evGW0@r2SCAN predicts that B3PN2 in Cmcm has a theoretical bandgap of 1.9 eV. DFT-HSE06 predicts that a Pt3Ni(100) slab in I4/mmm (7.7 Å thick) (remark: doubtful: the cells may be in different spin or electronic states, so their differences needn't come from the stated change) has a total magnetic moment per atom of 0.5 μB per atom. DFT-PBEsol gives a film with its surfaces parallel to the (110) planes of TiTe4 (approximately 14 Å thick, with Se on the outermost Te sites) a work function Φ of 4.7 eV. r2SCAN+D3(BJ)-ATM gives the (100) surface of Sr2Pt2Pd2P3 in I-4m2 (6.3 Å film) (remark: doubtful: it includes the strain energy of another functional's geometry) a surface energy σ of 1.4 J/m². r2SCAN+rVV10 predicts that Ag_{Sn} in TlSnGaF6 in P3 (1 out of 6) has a total spin moment per cell of 1 Bohr magnetons and a highest spin moment of any atom of 0.227 Bohr magnetons. r2SCAN+D4 gives rubidium calcium chloride (RbCaCl3) in P4/mbm a theoretical bandgap of 5.9 eV. r2SCAN+SOC predicts that Ti_{Ta} in TaNi9Sb2 in P4/mmm (1 out of 4) has a near-Fermi-level density of states (DOS, window half-width ≈ 0.4 eV) of 0.627 states/eV per atom. DFT-r2SCAN predicts that FePt4Ni7 in P-1 has a total magnetic moment per atom of 0.9 μB per atom. r2SCAN+SOC predicts that RbKNaSb in P-3m1 (remark: doubtful: it includes the strain energy of another functional's geometry) has a formation energy per atom of -0.6 eV atom⁻¹. DFT-PBEsol gives Sb_{Se} (6-fold site) in Rb2BaSn2Se4 in C2/m (1 out of 12) a substitution energy E_sub of 1.8 eV. DFT-r2SCAN predicts that a Zr5Fe4Rh(101) slab in P4/mmm (12.4 Å thick) (remark: doubtful: it includes the strain energy of another functional's geometry) has a surface energy σ of 2.2 J/m². PET-OMat-S (machine-learned potential) predicts that Rh2Co in P-3m1 (remark: without LO-TO splitting) has an ω_max(Γ) of 258 cm^-1. SCAN+rVV10 gives Ti_{Mo} in TaMoAs2 in P-3m1 (1 out of 9) a near-Fermi-level density of states (DOS, window half-width ≈ 0.4 eV) of 0.409 states/eV per atom. HISS gives a TiCu2(100) slab in Cmcm (11.8 Å thick) a work function Φ of 5.0 eV. DFT-r2SCAN gives PtNi3 in R-3m a near-Fermi-level density of states (DOS, window half-width ≈ 0.4 eV) of 1.137 states/eV per atom, a spin polarisation of the electronic states near the Fermi level of -72.10 %, a VRH shear modulus G of 91.90 GPa, a modulus of elasticity (Hill average) of 242.3 GPa, a highest spin moment of any atom of 0.892 Bohr magnetons and an isotropic Poisson ratio (VRH) of 0.318. DFT-r2SCAN gives scheelite-type cesium pertechnetate in I41/a a formation energy per atom of -1.9 eV atom⁻¹. HSE12 gives Se_{I} in BaTeI in C2/m (1 out of 10) a highest spin moment of any atom of 0.093 Bohr magnetons. DFT-r2SCAN gives neutral V_{Ga} (site 2 of 3) in MgLa2Au3Ga4 in P-4m2 (30-atom simulation cell) a near-Fermi-level density of states (DOS, window half-width ≈ 0.4 eV) of 0.511 states/eV per atom. DFT-r2SCAN predicts that neutral Cr_{Al} (next to 11 Al and 1 Cr) in CrAl8 in I4/mmm (27-atom simulation cell) (remark: doubtful) has a total spin moment per cell of 11.46 Bohr magnetons. optB86b-vdW predicts that O_{N} (site 1 of 3) in TaNb6C2N5 in P-6m2 (20% O-doped) has a near-Fermi-level density of states (DOS, window half-width ≈ 0.4 eV) of 0.265 states/eV per atom. DFT (LDA) predicts that HfTaV2Ge2 in Cmcm (remark: doubtful: it includes the strain energy of another functional's geometry) has a formation energy per atom of -0.5 eV atom⁻¹. DFT-PBEsol predicts that Mo4CrW3Mn4Al4 in P-43m (remark: not the ground state) has a calculated density of 9.896 g/cm^3, an average nearest-neighbor distance of 2.588 Å, a unit cell dimension a of 6.043 Å, a mean nearest-neighbour (NN) distance of chromium for a coordination number of 8 of 2.561 Å and a mean nearest-neighbour (NN) distance of tungsten for a coordination number of 8 of 2.636 Å. DFT-HSE06 gives Ti_{Ca} in Ca3Bi2Sb in P63/mcm (16.7% Ti-doped) a theoretical energy of the lowest unoccupied state relative to the highest occupied state of 0.000 eV. DFT (LDA) gives a two-dimensional crystal of BiScTe3 in R3m (2 layers thick) (remark: doubtful) an E_vac − E_CBM of 5.2 eV. DFT-HSE06 gives the (10-10) surface of Sr2CaAg3 in P-3m1 (9.3 Å film) a theoretical bandgap of 0.0 eV. r2SCAN+SOC predicts that neutral Pt_{Ir} (site 3 of 3) in Mo2Ir5Pt in Amm2 (32-atom simulation cell) has a near-Fermi-level density of states (DOS, window half-width ≈ 0.4 eV) of 0.753 states/eV per atom. optPBE-vdW gives AgGeSiP3 in P1 an atomic volume of 21 Å^3/atom. DFT-r2SCAN predicts that Hg_{Al} (site 1 of 2) in Al4Zr2C5 in C2/m (1 out of 12) has a near-Fermi-level density of states (DOS, window half-width ≈ 0.4 eV) of 0.205 states/eV per atom. DFT-r2SCAN predicts that the (110) surface of MgRhSb in F-43m (8.7 Å film) has a near-Fermi-level density of states (DOS, window half-width ≈ 0.2 eV) of 0.535 states/eV per atom. DFT (LDA) predicts that Ta2PtPd4 in C2/m has a near-Fermi-level density of states (DOS, window half-width ≈ 0.2 eV) of 0.548 states/eV per atom. MACE-MPA-0 (machine-learned potential) gives Fe4Co3PtNi2 in Amm2 an atomic volume of 12 Å^3/atom. MACE-MPA-0 (machine-learned potential) gives a neutral S vacancy (site 4 of 4) in W2VSnS8 in Imm2 (24-atom cell, from the pure elements) (remark: doubtful: it includes the strain energy of another functional's geometry) a defect formation energy of -0.6 eV.